Computed values

crystal & space group & system & theory & remark & result \\
\hline
D022 Ni$_3$Nb & - & +1.5% equibiaxial strain in (001) & vdW-DF-cx & - & density of states within about 0.2 eV of the Fermi level 0.449 states/eV per atom; mean Fermi velocity 3.855 10⁵ m/s \\
tetragonal Ga$_2$Ir$_2$Cd & P4/mbm & keeping the MgIr$_2$Ga$_2$ lattice & optB88-vdW & - & density of states within about 0.2 eV of the Fermi level 0.256 states/eV per atom \\
HfGe2 & Cmcm & - & LDA & - & density of states within about 0.2 eV of the Fermi level 0.292 states/eV per atom \\
LaAuZn2Si & Imm2 & +2.4% uniaxial strain along [100] & SCAN & - & density of states within about 0.2 eV of the Fermi level 0.342 states/eV per atom \\
trigonal Al$_3$PtCo$_2$ & P3m1 & - & v2-sregTM & - & density of states within about 0.2 eV of the Fermi level 0.728 states/eV per atom; spin polarisation near the Fermi level -45.61 %; largest spin moment on one atom 1.932 μB \\
hexagonal AlTi$_5$ & P$\bar{6}$2m & - & HSE12s & - & density of states within about 0.2 eV of the Fermi level 0.529 states/eV per atom \\
tetragonal AlMg$_8$ & I4/mmm & - & HSE & - & density of states within about 0.2 eV of the Fermi level 0.335 states/eV per atom \\
monoclinic Sn$_2$In$_3$Cu$_2$ & C2/m & - & optB88-vdW & - & density of states within about 0.2 eV of the Fermi level 0.422 states/eV per atom \\
Ta5NbC2As2 & Amm2 & - & r²SCAN & doubtful & density of states within about 0.2 eV of the Fermi level 0.449 states/eV per atom \\
tetragonal GaPt$_5$As & P4/mmm & - & WC & - & density of states within about 0.2 eV of the Fermi level 0.166 states/eV per atom \\
face-centered cubic Ru & - & - & MS-PBEl & - & density of states within about 0.2 eV of the Fermi level 1.018 states/eV per atom; mean Fermi velocity 6.972 10⁵ m/s \\
hexagonal VSSe & P6$_3$mc & - & r2SCAN+rVV10 & not the ground state; doubtful & density of states within about 0.2 eV of the Fermi level 0.810 states/eV per atom; shear modulus (Hill average) 29.73 GPa; Young's modulus (Hill average) 73.19 GPa; elastic constant C11 160.4 GPa; elastic constant C12 31.03 GPa; elastic constant C13 12.66 GPa \\